Simulation summary

r2SCAN with spin–orbit coupling run on tr3-calcium disilicide, hole transport (remark: The undoped crystal's own electrons and holes change the coefficient by 10 μV/K or more up to 10²⁰ per cm³ at 300 K, up to 10²¹ at 600 K and up to 10²¹ at 900 K, and the second set's often at heavier doping and lower temperature too. Those values, of which some even have their sign reversed, hang on the overlap, and on giving electrons and holes the same relaxation time. r2SCAN can close a real gap) finished: (S²σ/τ)_max at room temperature = 0.43 ×10¹⁰ W/(m K² s), (S²σ/τ)_max at T = 600 K = 0.32 ×10¹⁰ W/(m K² s)